YNi2Sb2, (100)-oriented film, approximately 9 Å thick, indexed in the unit cell of the ordered structure by r²SCAN -> density of states within about 0.2 eV of the Fermi level 0.520 states/eV per atom
NiCu2Al [I4/mmm], (100) surface, 7.0 Å film by vdW-DF2 -> density of states within about 0.2 eV of the Fermi level 0.440 states/eV per atom